Simulation summary

orthorhombic SrCaMgSbAs (Cmc2_1) (temperature: 300 K) was studied in r2SCAN+rVV10, where its heat-carrier mean free path (median) equals 28 nm, its median speed of heat-carrying phonons equals 2.3 km/s and its κ-weighted median phonon relaxation time equals 11 ps. Rb2GeSi3O9 (P63/m) was studied in DFT-r2SCAN, where its V/N equals 13.1 Å3/atom. monoclinic ZrSe2S (P2_1/m) was studied in r2SCAN+rVV10, where its average Zr vibrational frequency ω_av equals 180 1/cm, its average Se vibrational frequency ω_av equals 142 1/cm and its average S vibrational frequency ω_av equals 259 1/cm. orthorhombic Bi2SiO5 (Cmc2_1) was studied in DFT-r2SCAN, where its static k value equals 34.8. Experiment gives it a static permittivity of 30 (orthorhombic). Within DFT-r2SCAN, 4H-Au (P63/mmc) is found to have an energy below which phonons contribute half of the electrical resistivity at 77 K of 8.2 meV. Within HSE06 + SOC, holes in ZnCN2 (R-3m) is found to have a thermoelectric power at 900 K and a carrier density of 1e+18 cm⁻³ of 822 uV/K, a thermoelectric power at 900 K and a carrier density of 1e+19 cm⁻³ of 624 uV/K, a thermoelectric power at 900 K and a carrier density of 1e+20 cm⁻³ of 425 uV/K and a thermoelectric power at 900 K and a carrier density of 1e+21 cm⁻³ of 227 uV/K. monoclinic Ho2O2(SO4) (C2/c) was studied in DFT-r2SCAN, where its r.m.s. amplitude of vibration of holmium parallel to the a axis at 298 K equals 0.075 Å, its u_rms(Ho) along b at 298 K equals 0.066 Å, its Ho c-axis RMS displacement at 298 K equals 0.067 Å, its r.m.s. amplitude of vibration of sulfur parallel to the a axis at 298 K equals 0.073 Å, its u_rms(S) along b at 298 K equals 0.064 Å and its S c-axis RMS displacement at 298 K equals 0.068 Å. Within r2SCAN+U, rhombohedral KCrO2 (R-3m) (temperature: 300 K) is found to have a κ_lat of 23 W/m-K, an isotopically pure κ_ph of 23 W/m-K, a polycrystalline lattice thermal conductivity (100 nm grain size) of 16 W/m-K, a phonon thermal diffusivity D_ph of 8.4 mm²/s, a heat capacity at constant volume (C_v) of 2.71 MJ/(m³ K) and an anharmonic linewidth/frequency (heat-capacity-weighted, %) of 0.82. Within DFT-r2SCAN, orthorhombic ordered Fe2Ga0.5Al2.5 (Pmmm) (remark: has imaginary modes; without LO-TO splitting) is found to have a highest optical phonon frequency at Γ of 402 1/cm. Within HSE06 + SOC, holes in SrP (P-62m) is found to have a thermoelectric power at 900 K and a carrier density of 1e+18 cm⁻³ of 625 uV/K, a thermoelectric power at 900 K and a carrier density of 1e+19 cm⁻³ of 441 uV/K, a thermoelectric power at 900 K and a carrier density of 1e+20 cm⁻³ of 249 uV/K and a thermoelectric power at 900 K and a carrier density of 1e+21 cm⁻³ of 88 uV/K. Within r2SCAN and HSE06, AuSiF6 (P-1) is found to have a strongest infrared line wavenumber of 595 1/cm, an IR intensity of the most intense mode of 997 km/mol, a total infrared absorption intensity of 3105 km/mol and a highest polar LO phonon frequency of 923 1/cm. Within r2SCAN+U, columbite CoNb2O6 (temperature: 300 K) is found to have an intragranular κ_lat along the a axis (grain size 100 nm) of 3.3 W/m-K, a single-grain lattice thermal conductivity κ_l (b axis, 100 nm grain) of 3.6 W/m-K and a lattice thermal conductivity along the c axis within a single 100 nm grain of 5.2 W/m-K. Within DFT-r2SCAN, Ba3Fe2O5Te (P4/mmm) (at 300 K) is found to have a 50% thermal conductivity accumulation frequency at 100 nm grain size of 73 1/cm and a 90% thermal conductivity accumulation frequency at 100 nm grain size of 297 1/cm. Electron carriers in tetragonal AgInGeTe4 (I-4) was studied in r2SCAN + SOC (remark: The undoped crystal's own electrons and holes change the coefficient by 10 μV/K or more up to 10¹⁹ per cm³ at 900 K, and the second set's often at heavier doping and lower temperature too. Those values hang on the gap, and on giving electrons and holes the same relaxation time. r2SCAN usually makes a gap too narrow. HSE06 gives these bands a gap of 1.10 eV), where its maximum power factor per unit relaxation time (PF/τ) for Seebeck magnitudes ≥ 100 μV/K at 300 K equals 7.5 ×10¹⁰ W/(m K² s). Within r2SCAN+rVV10, cubic Sn3As4 (P-43m) is found to have an energy above the convex hull of 14 meV/atom, a cohesive energy of 3.30 eV per atom, a calculated density of 5.65 g/cm^3 and an E_form (SOC) of -0.068 eV per atom. Within HSE06 + SOC, holes in tetragonal BaAu2S2 (I4_1/amd) is found to have a maximum power factor per unit relaxation time (PF/τ) at 300 K of 14 ×10¹⁰ W/(m K² s), a maximum power factor per unit relaxation time (PF/τ) at 600 K of 30 ×10¹⁰ W/(m K² s) and a maximum power factor per unit relaxation time (PF/τ) at 900 K of 42 ×10¹⁰ W/(m K² s).